monoclinic InSbS4 (space group P2/m), isolated sheet, number of layers: 3 by HSE06 => E_vac − E_CBM 5.80 eV
Cd3Zn3S4Se2 (space group C2), (100) surface, 18.1 Å film by PBEsol => E_vac − E_CBM 4.34 eV
orthorhombic Ba2Sr3Pd(100) surface (space group Immm), d_slab = 6.6 Å by r²SCAN+SOC => density of states N(E) averaged over approximately E_F ± 0.2 eV 1.160 states/eV per atom
tetragonal MgZn2SSe2(100) surface (space group I-4m2), d_slab = 7.9 Å by PBEsol => computed bandgap 2.22 eV